cubic rocksalt (B1) GaN with magnesium and tin substituting 12.5% and 12.5% of the cations, respectively, stress-free, one quasi-random Ga36Mg6Sn6N48 cell; PBEsol (remark: the same calculation in r2SCAN+rVV10 missed its lab check); energy relative to the wurtzite phase: 600.9 meV per formula unit
S-site-doped 2H-MoS$_{2}$ (P63/mmc) with an atomic ratio O/(S + O) of 1% (3.7×10²⁰ cm⁻³), bulk layered crystal, periodic array of neutral dopants, at the undoped r2SCAN+rVV10 lattice, no spin-orbit coupling; r²SCAN on r²SCAN+rVV10 geometries (remark: the same calculation in HSE06 missed its lab check); calculated doped-minus-undoped band gap difference using the host-like band edges: 0.003 eV
hydroxylated monoclinic HfO$_{2}$($\bar{1}$11), 2.3 terminal and 2.3 bridging OH groups per square nanometre, one impact of a neutral 25 eV Ar atom, incident along the normal, on a line that passes 0.89 Å from O 1.8 Å below the top and 1.97 Å from O 1.3 Å below the top, slab at 0 K, at the moment of the greatest force on the projectile; HSE06 on r²SCAN geometries (remark: not checked against measurements; one trajectory, not a mean); potential energy V (zero for the slab at rest with the projectile far away): 13.24 eV
surface step SiH$_{4}$* + F* → SiH$_{3}$* + HF* on the Si-terminated TaSi$_{2}$(10$\bar{1}$2) surface carrying 15.7 preadsorbed F per nm², 1.53 nm² cell; r²SCAN+rVV10//rev-vdW-DF2 (remark: the same calculation in rev-vdW-DF2 missed its lab check on clean surfaces' barriers; the surface itself rearranges; the layer rearranges into a lower form than its reference; the layer has a lower arrangement that the search missed; the search may have missed a lower arrangement of the layer; may include a further rebuilding of the surface; a lower path, on which other bonds change too, may exist); E$_{a}$,rev (from separately adsorbed products): 1.44 eV
IrSi [Pnma], dissolved Fe, rich limits set by the pure elements or spontaneous vacancies, ignoring other compounds; RPBE on r²SCAN geometries (remark: the same calculation in r2SCAN missed its lab check; this route is in doubt); Ir-rich equilibrium activation enthalpy of diffusion via V_Ir, with its most stable site as the zero of energy: 4.22 eV; Si-rich equilibrium activation enthalpy of diffusion via V_Ir, with its most stable site as the zero of energy: 2.89 eV
WSi$_{2}$ (tungsten silicide) [I4/mmm, #139], Ga diffusion by exchange with a vacancy, on Si's site, paired with a vacancy of Si; r2SCAN (remark: not checked against measurements; activation energies built on it missed their lab check); migration barrier within the (001) plane: 0.70 eV; upper-bound activation energy for migration in three dimensions: 1.44 eV; energy of the highest solute–vacancy exchange transition state above the lowest-energy solute–vacancy pair: 0.44 eV
Si–Si bond scission in SiH(OH)$_{2}$-SiH$_{3}$ (Si cluster model) by aqueous F⁻ in the presence of NH$_{4}$⁺, 3 further explicit waters, etchant at 1 mol/L, its parts already together, associative path; ωB97M-V/SMD//B3LYP-D4 (remark: this method missed its lab check); ΔG‡(25 °C, largest rise from reactants or any earlier minimum): 45.6 kJ mol⁻¹; log10 of the Eyring rate constant per bond (s⁻¹) at 25 °C and 1 M preassociated etchant: 4.8
initially bare Pd(100), after adsorbing 0.8 Cl per nm², reaction 1/2 Cl2(g) → Cl(surface), 1.21 nm² cell; r²SCAN+rVV10 (remark: this method missed its lab check; its electronic state is in doubt; r2SCAN+rVV10's magnetism here may be an artefact); mean ΔE$_{rxn}$ from zero up to this coverage: -2.41 eV
α-cristobalite SiO$_{2}$(101) surface with 4.9 single silanol groups per nm², band of the O-H stretch of weakly hydrogen-bonded OH bonded to Si (the lower in wavenumber of 2 such; 4 modes per cell) at the reacting site before the step O-H* + RuCpEt(CO)2 → O-Ru(C5H5)(CO)2* + C2H6, 1.6 nm² cell; PBEsol (remark: such values missed their lab check in r2SCAN+rVV10); mean harmonic wavenumber weighted by IR intensity: 3490 cm⁻¹
WC (tungsten monocarbide) [P$\bar{6}$m2, #187], one Br atom captured by the C monovacancy, Br next to 6 W and 8 C, including the vacancy's formation, Br taken from HBr with release of H2, removed C referred to the pure element; r2SCAN (remark: not checked against measurements); solution energy E$_{sol}$ excluding zero-point energy: 6.37 eV; dissolution energy including zero-point vibrational energy: 6.40 eV
amorphous indium zinc oxide with an atomic In:Zn ratio of 1:5, O atom (bonded to 2 In and 2 Zn at 2.02 to 2.19 Å), defect-free, quenched sample 4; r2SCAN (remark: such values missed their lab check; a learned potential made the glass); ¹⁷O quadrupolar coupling constant C_Q: -3.06 MHz; electric field gradient asymmetry parameter: 0.70
amorphous In-Zn oxide (In:Zn = 5:1), O atom (bonded to 3 In and 1 Zn; 2.58 Å from the defect) at an O vacancy holding one H (charge +1; as H on metal; the missing O was bonded to 3 In and 1 Zn; nearest metals In at 1.8 Å, In at 2.0 Å, Zn at 2.2 Å, In at 2.4 Å and In at 3.4 Å); r2SCAN (remark: not checked against measurements; a learned potential made the glass; includes a lasting rearrangement of the glass; without the cell's charged background, about 0.2 eV higher per unit of positive charge; with the core hole its sign may differ); initial-state O 1s core-level shift (CLS) from the mean O binding energy in the defect-free film: 0.31 eV; initial-state oxygen 1s core-electron binding energy minus that of the same atom without the defect: 0.16 eV
SiH3(NMe2) adsorbed on bare monoclinic WO3(001), coverage 0.92 per nm², reacted: its Si on 1 O, rearranged, and in the adsorbate 1 Si-H bond opened and 1 N-H bond formed; RPBE-D3//r²SCAN+rVV10 (remark: not checked against measurements; electrons probably enter the slab's conduction band, so it's sensitive to the cell and method; other products may be lower); reactive chemisorption energy, gas-phase reference (negative = exothermic): -2.52 eV
Si(111) with each topmost Si atom capped by a single OH group, band of the bend of OH bonded to Hf and Si (2 modes per cell) at the reacting site after the step O-H* + HfCl4 → O-HfCl3* + HCl, 1.2 nm² cell; r²SCAN+rVV10 (remark: not checked against measurements; an idealized termination; the product may have lower forms); infrared intensity I$_{⊥}$ (per cell, field perpendicular to the surface plane): 150 km/mol
an intermediate of the gas-phase insertion ZrCl4 + SiHCl → Zr(SiHCl2)Cl3, singlet, with both the old and the new bonds, off the path; ωB97X-D3(BJ); ΔS with respect to the free reactants at 298 K and 1 bar: -166.4 J/(mol K); Zr–H bond length (additional bond between the reactants): 2.12 Å; Mayer bond order of the extra zirconium–hydrogen bond connecting the two reactant fragments: 0.26; Zr–Cl bond length (additional bond between the reactants): 2.63 Å; Mayer bond order of the extra zirconium–chlorine bond connecting the two reactant fragments: 0.45; net Hirshfeld charge on the first reactant moiety: -0.09 e
cubic yttrium sesquioxide, substitutional N on the O site complexed with an interstitial H atom, charge -1, spin 1/2, about C1 symmetry, nucleus: Y with 6 O at 2.24 to 2.39 Å, 3.75 Å from the atom with the most spin; r²SCAN on HSE06 geometries (remark: hardly checked against measurements for such a metal; this charge is never the stable one; the orbital term is left out, and may be large; the isotropic part lacks core polarization); isotropic HFCC of ⁸⁹Y: -24.1 MHz; A$_{dip}$(⁸⁹Y) (A∥ = A$_{iso}$ + 2A_dip): -3.13 MHz
clean (0001) face of Al$_{2}$O$_{3}$ in the alpha phase, Cl atom (bonded to Ta, and to Al of the surface; one of 3 alike) of intact adsorbed TaCl5, coverage 0.73 per nm²; PBEsol ΔSCF on r²SCAN+rVV10 geometries (remark: not checked against measurements); ΔBE Cl 2p3/2 vs. gaseous TaCl$_{5}$ reference averaged over 5 Cl atoms bonded to Ta: -1.20 eV
amorphous indium gallium oxide with an atomic In:Ga ratio of 1:1, O atom (bonded to 3 In and 1 Ga; 2.71 Å from the defect) at interstitial H (charge +1; as a hydroxyl; nearest metals Ga at 2.3 Å, Ga at 2.5 Å, In at 2.7 Å, In at 2.8 Å and Ga at 3.3 Å); r2SCAN (remark: not checked against measurements; a learned potential made the glass; includes a lasting rearrangement of the glass; without the cell's charged background, about 0.2 eV higher per unit of positive charge; with the core hole its sign may differ); initial-state O 1s core-level shift (CLS) from the mean O binding energy in the defect-free film: 0.82 eV; initial-state oxygen 1s core-electron binding energy minus that of the same atom without the defect: 0.07 eV
N diffusion along a Σ9 symmetric tilt grain boundary in bcc Ta with (114) boundary plane and [1$\bar{1}$0] tilt axis; PBEsol (remark: the same calculation in r2SCAN missed its lab check); segregation energy from the energetically most favorable site in bulk tantalum (negative if exothermic): -0.56 eV
individual W adatom on Rh(111) at +1.5% (tensile) in-plane biaxial strain; PBEsol; shortest distance to an Rh atom at the transition state of the lowest-barrier hop: 2.23 Å; h$_{TS}$ of the easiest hop (zero at the clean surface's outermost atom): 1.56 Å; net atomic charge from Bader analysis at the saddle of the easiest hop: 0.73 e; magnitude of the adatom's Hirshfeld magnetic moment (spin only) at the easiest hop's transition state: 0.00 μB
bare (100)-oriented copper surface, ordered monolayer of the thiol C11H25NS (R-SH → RS* + ½ H2, R = 11-aminoundecyl), 3.94 molecules per nm², 1 per cell; r²SCAN+rVV10 on rev-vdW-DF2 geometries (remark: this kind of calculation missed its lab check; without the metal adatoms that real thiolates bind; such changes were mostly too negative); work function shift relative to the uncoated surface: -2.65 eV
reaction Al(N(CH3)2)2F* → Al(N(CH3)2)F* + N(CH3)2* on Al-terminated D023-ZrAl3(110); harmonic transition-state theory on r²SCAN+rVV10//rev-vdW-DF2 (remark: the same calculation in rev-vdW-DF2 missed its lab check on barriers); log₁₀ of the forward rate constant k$_{f}$ (s⁻¹) at 200 °C: 4.2; log₁₀ of the forward rate constant k$_{f}$ (s⁻¹) at 300 °C: 5.8; log₁₀ of the forward rate constant k$_{f}$ (s⁻¹) at 400 °C: 7.0; log10 of the reverse rate coefficient in s⁻¹ per surface site at 300 °C, for unit coverages of the reacting species: 4.3; log10 of the reactive sticking coefficient at 300 °C: 0.0
gaseous Ti(iPr-amd)(C5Me5)(Et), from the crystal with space group P21/c, 8 formula units per primitive cell; r²SCAN on an unrelaxed geometry taken from a crystal; energy of S = 3/2 above S = 1/2: 315 kJ mol⁻¹
am-In$_{2}$O$_{3}$, In atom (bonded to 5 O; 3.51 Å from the defect) at interstitial H (charge -1; as H on metal; nearest metals In at 1.9 Å, In at 2.1 Å, In at 2.9 Å, In at 3.3 Å and In at 3.4 Å); HSE06 on r²SCAN geometries (remark: such values missed their lab check, which had only other elements; a learned potential made the glass; usually not the lowest form at this charge; the sign means little, as η is near 1); nuclear quadrupole interaction constant C_Q(¹¹⁵In): 151 MHz